Simulation summary

| compound | symmetry | method | result |
|---|---|---|---|
| Sr2MnTeO6 | P21/c | r2SCAN+U | largest atomic moment 4.19 μB; magnetisation 0.00 T; lead of parallel spins over the best other order -28 meV per magnetic atom |
| BLiO24Si11 | No. 5 | r²SCAN | volume 12.1 Å³ per atom |
| Ca2S8Zr3 | No. 166 | GGA-PBEsol | volume 23.6 Å³ per atom |
| BaAuBe | P63/mmc | r2SCAN+rVV10 | magnetic moment 0.00 μB per atom |